Calculated properties

NaAgGeS3 (P2_1, monoclinic) | PBE | ΔH_f -0.54 eV/atom
rutile SnO2 | PBE | ΔH_f -1.61 eV/atom [expt.: formation enthalpy = -138.8 kcal/mol, or -2.006 eV/atom (rutile)]
AuInS2 (P3m1, trigonal) | PBE | ΔH_f -0.26 eV/atom
Ca3GdCoO6 (R-3c) | PBE+U | ΔH_f -2.94 eV/atom
Ge2C3 (R3m, rhombohedral) | rev-vdW-DF2 | ΔH_f 0.76 eV/atom
Cs2SnGeBr6 (P4/m) | WC | ΔH_f -1.45 eV/atom
NbSTe (P6_3mc, hexagonal) | PBE+D3(BJ) | ΔH_f -0.78 eV/atom
Ag3SI (Pm-3m) | PET-OMAD-S+D3(BJ) (machine-learned potential) | ΔH_f -0.08 eV/atom
WPdSi (Pnma, orthorhombic) | PBE | ΔH_f -0.20 eV/atom
Sn3Ge2Si (P3m1, trigonal) | MS2 (remark: doubtful: it includes the strain energy of another functional's geometry) | ΔH_f 0.09 eV/atom
PtGe2 (I4/mmm, tetragonal) | r2SCAN | ΔH_f 0.13 eV/atom
Zr4CoPt15 (P4/mmm, tetragonal) | PBE | ΔH_f -0.82 eV/atom